Simulation summary

According to rev-vdW-DF2, MgPd2Ag (P4/mmm) has a density of states within about 0.4 eV of the Fermi level of 0.352 states/eV per atom.
According to r2SCAN meta-GGA, La₃Al₃TlSn₂ intermetallic (Cm, #8) has a mean distance from Tl to its 6 nearest neighbours of 3.024 Å and a mean distance from Al to its 6 nearest neighbours of 2.976 Å.
At the DFT (PBEsol) level, the (100) surface of TiCo2NiSi2 (Pmn21) (5.4 Å film) shows a density of states within about 0.2 eV of the Fermi level of 0.794 states/eV per atom.
According to r2SCAN meta-GGA, an Al-on-Ge substitution (AlGe) in chromium cobalt germanide (Cr₂CoGe) (F4̄3m, #216) (site fraction 1/8) (remark: doubtful) has a density of states within about 0.4 eV of the Fermi level of 0.516 states/eV per atom, a spin polarisation near the Fermi level of 84.63 %, a net spin moment of the cell of 7.252 μB and a largest spin moment on one atom of 2.829 μB.
At the vdW-DF2 level, a neutral Ni vacancy (VNi) (site 1 of 3) in rhodium nickel germanide (RhNi₃Ge₄) (Pm, #6) (32-atom simulation cell) shows a density of states within about 0.4 eV of the Fermi level of 0.364 states/eV per atom.
According to DFT-LDA, VPdAu intermetallic (I4mm, #107) has a calculated band gap of 0.00 eV.
According to OFR2, a W-on-Sn substitution (WSn) in stannite Cu₂HgSnTe₄ (site fraction 1/4) (remark: doubtful: the moment doesn't fit the electron count, so bands are partly filled on this k-mesh) has a net spin moment of the cell of 1.673 μB and a largest spin moment on one atom of 1.192 μB.
According to r2SCAN+SOC, a (112̄0)-oriented surface of IrPd₅ intermetallic (P6̄m2, #187) (film 4.1 angstroms in thickness) (remark: doubtful: it includes the strain energy of another functional's geometry) has a surface energy of 1.91 J/m2.
At the r2SCAN meta-GGA level, an Ag-on-Au substitution (AgAu) in Ni₂AuIn intermetallic (P4/mmm, #123) (site fraction 1/8) shows a substitution energy of 0.52 eV.
At the PET-OMat-S (machine-learned potential) level, the (11-20) surface of RuNi3Cu2 (P3m1) (3.8 Å film) shows a surface energy of 2.19 J/m2.
At the DFT (PBEsol) level, a (110)-oriented surface of Ti₃SiO (Cmcm, #63) (film 6.0 angstroms in thickness) shows a density of states within about 0.2 eV of the Fermi level of 0.947 states/eV per atom.
At the optB88-vdW level, a (010)-oriented surface of Sr₂Ag₂Ga intermetallic (C2/c, #15) (film 12.1 angstroms in thickness) (remark: doubtful: it includes the strain energy of another functional's geometry) shows a surface energy of 0.96 J/m2.
According to HSE03, a (112̄0)-oriented surface of TlAsTe₂ (R3m, #160) (film 8.3 angstroms in thickness) has an electron affinity of 3.62 eV.
At the r2SCAN meta-GGA level, Cd substituting for Ti in corundum-type Ti2O3 (R-3c) (1 in 16) shows a density of states within about 0.4 eV of the Fermi level of 0.457 states/eV per atom.
At the GW (G0W0 from PBE) level, In3AlP2As2 (Cmm2) shows a calculated band gap of 1.17 eV.
According to DFT (PBEsol), a (100)-oriented surface of magnesium zinc sulfide (Mg₂Zn₃S₅) (Imm2, #44) (film 3.9 angstroms in thickness) has a calculated band gap of 3.11 eV.
According to HISS+SOC, a (010)-oriented surface of IrAsTe (Pca2₁, #29) (film 18.5 angstroms in thickness) has a calculated band gap of 1.44 eV.
According to HSE06 hybrid DFT, a P-on-O substitution (PO) (next to 1 Ni and 3 Ti) in nickel titanium oxide (NiTi₂O₅) (Cmcm, #63) (site fraction 1/30) has a calculated widest gap near the Fermi level of 1.897 eV, a calculated gap between filled and empty levels of 1.897 eV, a net spin moment of the cell of 11 μB and a largest spin moment on one atom of 1.726 μB.
At the DFT (PBEsol) level, a Zn-on-Al substitution (ZnAl) (next to 1 Ni and 7 Ru) in Ru₆NiAl₇ intermetallic (R3̄, #148) (site fraction 1/14) shows a substitution energy of 1.58 eV.
According to DFT (PBEsol), a (010)-oriented surface of zirconium antimonide (ZrSb) (Cmcm, #63) (film 5.2 angstroms in thickness) has a work function of 4.48 eV.
At the r2SCAN meta-GGA level, neutral antisite Zr on the Li sublattice (ZrLi) (site 2 of 2) in rubidium lithium zirconium telluride (Rb₂Li₂ZrTe₄) (C2, #5) (36-atom simulation cell) (remark: doubtful) shows a calculated widest gap near the Fermi level of 0.702 eV.
At the HSE12 level, a (100)-oriented surface of FrPbBi intermetallic (Imm2, #44) (film 10.3 angstroms in thickness) shows a calculated band gap of 1.07 eV.
According to PET-OMat-S (machine-learned potential), titanium manganese silicide (Ti₂Mn₃Si) (P6₃/mmc, #194) has an elastic constant C44 of 83.30 GPa, a Poisson's ratio (Hill average) of 0.296, a longitudinal speed of sound in a polycrystal of 6.990 km/s, a transverse speed of sound in a polycrystal of 3.760 km/s and an elastic Debye temperature of 535.4 K.
At the HSE06 hybrid DFT level, a (010)-oriented surface of potassium gold selenide (KAuSe) (Cmcm, #63) (film 12.2 angstroms in thickness) shows a mean distance to the nearest neighbour of 2.728 Å, a distance between the film's outermost nuclei of 11.60 Å and a shortest distance between two atoms of 2.424 Å.
According to rMS-RPBEl, W₂Ag₂CuAl₃ intermetallic (P4mm, #99) has a density of states within about 0.4 eV of the Fermi level of 0.590 states/eV per atom.
According to r2SCAN+rVV10, hafnium zirconium vanadium selenide (HfZrVSe₆) (R3, #146) (remark: doubtful: it includes the strain energy of another functional's geometry) has a formation energy of -1.28 eV/atom.
At the PET-MAD-S 1.6 (machine-learned potential) level, neutral antisite Sn on the Cu sublattice (SnCu) (site 1 of 3) in AuCuSn₂ intermetallic (P1, #1) (supercell size: 24 atoms, reference: pure elements) shows a formation energy of 0.73 eV.
According to sX-LDA, a (001)-oriented surface of BaTeO₄ (barium tellurate) (P2₁/c, #14) (film 13.5 angstroms in thickness) has a calculated band gap of 4.10 eV.
At the HSE06 hybrid DFT level, Pb3O4 (Pbam) shows a calculated widest gap near the Fermi level of 1.873 eV and a calculated gap between filled and empty levels of 1.873 eV. When Pb3O4 (P42/mbc) is measured, the band gap is 2.1 eV (n-type).
According to r2SCAN meta-GGA, a (112̄0)-oriented surface of cesium scandium cadmium chloride (CsScCdCl₆) (P312, #149) (film 10.0 angstroms in thickness) has an electron affinity of 3.93 eV.
According to MACE-MPA-0 (machine-learned potential), NaBeP (P-6m2) has a shear modulus (Hill average) of 43.14 GPa, a Young's modulus (Hill average) of 105.8 GPa, an elastic constant C11 of 177.5 GPa, an elastic constant C12 of 41.74 GPa, an elastic constant C13 of 21.65 GPa and an elastic constant C33 of 90.33 GPa.
According to PET-OMat-S (machine-learned potential), Ru₄Rh₃ intermetallic (P6₃/m, #176) (remark: without LO-TO splitting) has a highest zone-center phonon of 245 cm-1.